DD-PBE0 on HSE06 geometries gives the O_N–C_Si complex in beta-Si3N4 (P63/m) (charge 0, spin 1/2, on the N site with 3 Si at a mean 1.73 Å, about Cs symmetry, nucleus: N with 1 C at 1.44 Å and 2 Si at 1.77 Å, 1.44 Å from the atom with the most spin) (remark: the sign means little, as η is near 1) a quadrupole coupling eQVzz/h of ¹⁴N of -3.01 MHz.